DFT results

an amorphous multicomponent oxide with In, Ga and Zn cations in a mole ratio of 1:2:1 (defect-free) was studied in r²SCAN (remark: such values missed their lab check; a learned potential made the glass), where its ¹⁷O C_Q magnitude averaged over sites and over 4 quenched models equals 4.14 MHz, its smallest site-averaged ¹⁷O C_Q magnitude among 4 quenched models equals 3.98 MHz, its average magnitude of the ¹⁷O quadrupole coupling constant C_Q, highest of 4 melt-quenched structures equals 4.34 MHz, its scatter (1σ) of the mean size of the quadrupole coupling C_Q of ¹⁷O (over 4 quenched samples) equals 0.16 MHz, its mean size of the quadrupole coupling C_Q of ⁶⁷Zn (mean over 4 quenched samples) equals 23.3 MHz and its mean size of the quadrupole coupling C_Q of ⁶⁷Zn (lowest of 4 quenched samples) equals 21.6 MHz.
The 96 O atoms in reduced-density amorphous InGaZnO4 (ρ = 4.75 g cm⁻³) (defect-free, melt-quenched sample 4) was studied in HSE06 on r2SCAN geometries (remark: such values missed their lab check; a learned potential made the glass), where its mean abs(C_Q) of O-17 over all sites equals 4.52 MHz, its average absolute ¹⁷O NQCC (C_Q) across the 73 sites bonded to 3 metal cations equals 5.05 MHz and its average absolute ¹⁷O NQCC (C_Q) across the 22 sites bonded to 4 metal cations equals 2.68 MHz.
Within HSE06 on r2SCAN geometries, amorphous In-Zn oxide (In:Zn = 1:1) (defect-free) (remark: such values missed their lab check; a learned potential made the glass) is found to have a ¹⁷O C_Q magnitude averaged over sites and over 4 quenched models of 2.71 MHz, a smallest site-averaged ¹⁷O C_Q magnitude among 4 quenched models of 2.63 MHz, an average magnitude of the ¹⁷O quadrupole coupling constant C_Q, highest of 4 melt-quenched structures of 2.81 MHz, a scatter (1σ) of the mean size of the quadrupole coupling C_Q of ¹⁷O (over 4 quenched samples) of 0.07 MHz, a mean size of the quadrupole coupling C_Q of ⁶⁷Zn (mean over 4 quenched samples) of 21.3 MHz and a mean size of the quadrupole coupling C_Q of ⁶⁷Zn (lowest of 4 quenched samples) of 19.4 MHz.
Within LAK on r2SCAN geometries, the 98 O atoms in amorphous multicomponent oxide with In, Ga and Zn cations in a mole ratio of 2:2:1 (defect-free, melt-quenched sample 2) (remark: such values missed their lab check; a learned potential made the glass) is found to have a mean abs(C_Q) of O-17 over all sites of 3.81 MHz, an average absolute ¹⁷O NQCC (C_Q) across the 65 sites bonded to 3 metal cations of 4.54 MHz and an average absolute ¹⁷O NQCC (C_Q) across the 31 sites bonded to 4 metal cations of 2.39 MHz.
The 96 O atoms in amorphous multicomponent oxide with In, Ga and Zn cations in a mole ratio of 5:1:3 (defect-free, melt-quenched sample 2) was studied in LAK on r2SCAN geometries (remark: such values missed their lab check; a learned potential made the glass), where its mean abs(C_Q) of O-17 over all sites equals 2.91 MHz, its average absolute ¹⁷O NQCC (C_Q) across the 31 sites bonded to 3 metal cations equals 4.23 MHz, its average absolute ¹⁷O NQCC (C_Q) across the 61 sites bonded to 4 metal cations equals 2.32 MHz and its average absolute ¹⁷O NQCC (C_Q) across the 4 sites bonded to 5 metal cations equals 1.68 MHz.
Within HSE06 on r2SCAN geometries, the 108 O atoms in amorphous indium-gallium oxide (1:1 In:Ga) (defect-free, melt-quenched sample 1) (remark: such values missed their lab check; a learned potential made the glass) is found to have a mean abs(C_Q) of O-17 over all sites of 4.29 MHz, an average absolute ¹⁷O NQCC (C_Q) across the 68 sites bonded to 3 metal cations of 5.20 MHz and an average absolute ¹⁷O NQCC (C_Q) across the 40 sites bonded to 4 metal cations of 2.74 MHz.
an amorphous multicomponent oxide with In, Ga and Zn cations in a mole ratio of 1:3:6 (defect-free) was studied in r2SCAN with semicore states (remark: such values missed their lab check; a learned potential made the glass), where its ¹⁷O C_Q magnitude averaged over sites and over 4 quenched models equals 3.54 MHz, its smallest site-averaged ¹⁷O C_Q magnitude among 4 quenched models equals 3.25 MHz, its average magnitude of the ¹⁷O quadrupole coupling constant C_Q, highest of 4 melt-quenched structures equals 3.79 MHz, its scatter (1σ) of the mean size of the quadrupole coupling C_Q of ¹⁷O (over 4 quenched samples) equals 0.23 MHz, its mean size of the quadrupole coupling C_Q of ⁶⁷Zn (mean over 4 quenched samples) equals 23.7 MHz and its mean size of the quadrupole coupling C_Q of ⁶⁷Zn (lowest of 4 quenched samples) equals 22.5 MHz.